Calculations on the reaction Sn (second layer) + Si (top layer) → Sn (top layer) + Si (second layer) (direct exchange between the top two layers; the two bonded atoms swap places directly, with no adatom or vacancy to help) on clean Si(001)-2×1, strained by +1.5% in its plane (2.44 nm² cell) with HSE06-D3(BJ)//r2SCAN+rVV10 (remark: not checked against measurements; a bare dimer is flat rather than buckled in some state; on this stretched face a flat dimer may be lower) yield an activation barrier of 1.34 eV and a reverse barrier (from an intermediate) of 1.71 eV.
Calculations on the reaction O-H* + HfCp(OMe)3 → O-Hf(C5H5)(OMe)2* + MeOH (HfCp(OMe)3 = (cyclopentadienyl)trimethoxohafnium) on amorphous Ta2O5 with 4.7 OH per nm² (1.27 nm² cell) with ωB97M-V//r2SCAN+rVV10 (remark: r2SCAN+rVV10 missed its lab check on barriers; includes a rearrangement of the surface; one patch of a glass that a learned potential made; the slab has a lower form) yield an activation barrier (from the adsorbed state) of 0.75 eV.